With PBEsol, we obtain for TiZrMoSi<sub>6</sub> in P2, No. 3 (remark: without LO-TO splitting) a highest phonon wavenumber at q = 0 (without LO–TO splitting) of 407 cm⁻¹. Calculations on HfCuZn4 in P6/mmm (on the lattice of HfPdZn4) with MS2 yield a calculated energy gap of 0.00 eV. With mBEEF, we obtain for Cu<sub>3</sub>VS<sub>2</sub>Te<sub>2</sub> in Cmm2, No. 35 an orientationally averaged effective hole mass (harmonic average) of 0.462 m_0. With PBEsol, we obtain for WB in Cmcm (on the lattice of CrB) an electronic density of states near the Fermi level (within about 0.2 eV) of 0.294 states/eV per atom and an avg. Fermi velocity v<sub>F</sub> of 8.559 10⁵ m/s. Calculations on LuCuO<sub>2</sub> in P6<sub>3</sub>/mmc, No. 194 with r2SCAN+D3(BJ)-ATM yield an enthalpy of formation of -2.59 eV per atom. With PBEsol, we obtain for MoW<sub>2</sub>N<sub>6</sub> in C222, No. 21 (remark: doubtful) an average high-frequency dielectric constant of 12.02 and an orientationally averaged refractive index in the long-wavelength limit of 3.467. With PBEsol, we obtain for AuSnBi in F-43m, No. 216 a bulk modulus B of 76 GPa. With HSE06, we obtain for ZrTiV<sub>4</sub>Mo<sub>6</sub> in C2/m, No. 12 a cell volume per atom of 15.0 Å3/atom. Calculations on Au6LiAgZn4 in I4/mmm with PET-OMAD-S (machine-learned potential) (remark: doubtful: it relaxed to a cell whose proportions differ from the given one's by over 8%) yield a VRH shear modulus G of 22.94 GPa, a polycrystalline Young's modulus (Hill) of 64.71 GPa, a Γ-point frequency of the computational cell's topmost phonon branch of 309.6 cm⁻¹, an energy of mixing ΔE<sub>mix</sub> (reference states: Au<sub>3</sub>AgZn<sub>2</sub> and Au<sub>3</sub>LiZn<sub>2</sub>, both in space group P4/mmm) of -3.479 meV/atom, a ν<sub>VRH</sub> of 0.410 and a longitudinal wave velocity of the polycrystalline aggregate of 3.289 km s⁻¹. Calculations on LiAgGeO<sub>3</sub> in P2<sub>1</sub>2<sub>1</sub>2<sub>1</sub>, No. 19 with SevenNet-0 (machine-learned potential) yield a VRH shear modulus G of 23.24 GPa, a polycrystalline Young's modulus (Hill) of 61.99 GPa, a Γ-point frequency of the computational cell's topmost phonon branch of 750.4 cm⁻¹, a ν<sub>VRH</sub> of 0.334, a longitudinal wave velocity of the polycrystalline aggregate of 4.315 km s⁻¹ and a transverse sound velocity v<sub>t</sub> of the polycrystalline aggregate of 2.155 km s⁻¹. With PBEsol, we obtain for CaZrV<sub>2</sub>O<sub>8</sub> in I-4m2, No. 119 (remark: without LO-TO splitting) a highest phonon wavenumber at q = 0 (without LO–TO splitting) of 905 cm⁻¹. Calculations on Ni<sub>4</sub>Ag in R-3m, No. 166 with r2SCAN yield a lowest zone-centre optic mode frequency (negative when imaginary) of 62.28 cm⁻¹. Calculations on Rb<sub>2</sub>K<sub>3</sub>AuO<sub>2</sub>Te in Pmm2, No. 25 with r2SCAN+D4 yield a calculated energy gap of 1.49 eV. With PBEsol on HSE06 bands + spin-orbit coupling, we obtain for CuPt-type InAlP<sub>2</sub> (-1% uniaxial strain along [0001]) (remark: doubtful) a longitudinal hole mobility μ<sub>h</sub> (along the stress, T = 300 K) of 63.76 cm²/(V s). With HSE06, we obtain for CaZnAg<sub>4</sub> in F-43m, No. 216 a calculated energy gap of 0.00 eV. With SevenNet-0 (machine-learned potential), we obtain for NiZnGa in P4<sub>2</sub>/mmc, No. 131 an elastic stiffness coefficient c<sub>44</sub> of 31.27 GPa, a ν<sub>VRH</sub> of 0.371, a longitudinal wave velocity of the polycrystalline aggregate of 4.654 km s⁻¹, a transverse sound velocity v<sub>t</sub> of the polycrystalline aggregate of 2.108 km s⁻¹ and an elastic-constant Debye temperature T<sub>D</sub> of 285.7 K. With LDA (VWN), we obtain for TiZr<sub>3</sub>SSe<sub>7</sub> in P3m1, No. 156 an electronic density of states near the Fermi level (within about 0.4 eV) of 0.245 states/eV per atom. With r2SCAN, we obtain for Sc<sub>3</sub>TaO in Pm-3m, No. 221 a cell volume per atom of 17.3 Å3/atom. With LDA, we obtain for CaScSe<sub>2</sub> in P4/mmm, No. 123 an enthalpy of formation of -1.85 eV per atom. Calculations on Ga<sub>2</sub>Al<sub>2</sub>As<sub>3</sub>Sb in C2, No. 5 with r2SCAN+D3(BJ) (remark: doubtful: it includes the strain energy of another functional's geometry) yield an enthalpy of formation of -0.42 eV per atom. Calculations on Cd2Zn2SeTe3 in Cm with r2SCAN (remark: doubtful) yield an average high-frequency dielectric constant of 7.538 and an orientationally averaged refractive index in the long-wavelength limit of 2.745. Calculations on MgSn<sub>2</sub>Te<sub>3</sub> in P-3m1, No. 164 with r2SCAN yield a cell volume per atom of 30.5 Å3/atom. Calculations on Ga<sub>4</sub>GeSb<sub>2</sub>Te in I-42m, No. 121 with PET-MAD-S 1.6 (machine-learned potential) yield an enthalpy of formation of -0.24 eV per atom. Calculations on ZnAlAsO in Pca2<sub>1</sub>, No. 29 with r2SCAN+D3(BJ) yield a cell volume per atom of 16.2 Å3/atom. Calculations on Na<sub>2</sub>Al<sub>2</sub>S<sub>3</sub>Te in C2, No. 5 with MACE-MPA-0 (machine-learned potential) yield a bulk modulus B of 31 GPa. With HSE06, we obtain for ZnAl<sub>4</sub>P<sub>4</sub>S in R3m, No. 160 (on the lattice of ZnGa4P4S) a calculated lowest direct bandgap of 3.191 eV. With LDA, we obtain for RbBrF<sub>2</sub> in P6<sub>3</sub>/mmc, No. 194 an enthalpy of formation of -2.00 eV per atom. With optB86b-vdW, we obtain for Hf2CSn in R-3m an electronic density of states near the Fermi level (within about 0.2 eV) of 0.475 states/eV per atom and an avg. Fermi velocity v<sub>F</sub> of 5.353 10⁵ m/s. Calculations on Ga<sub>4</sub>Te<sub>3</sub>Se<sub>3</sub> in P1, No. 1 with r2SCAN yield a longest Ga–neighbour distance in the first coordination sphere of 2.671 Å. With r2SCAN50, we obtain for GaBP<sub>2</sub> in R3m, No. 160 a calculated energy gap of 3.29 eV. Calculations on CdHg<sub>4</sub>Se<sub>2</sub>Te<sub>3</sub> in I-4m2, No. 119 with PET-MAD-S 1.6 (machine-learned potential) yield a lowest zone-centre optic mode frequency (negative when imaginary) of 16.76 cm⁻¹. Calculations on Ta<sub>5</sub>Pt in C2/m, No. 12 with N12 yield an enthalpy of formation of -0.22 eV per atom.